{"formula": "Lu2Ru2O7", "sg": "Fd-3m", "case": "(211) surface", "xc": "r²SCAN", "energy of adsorption of OH using the density functional chosen for this attempt [eV]": -1.37}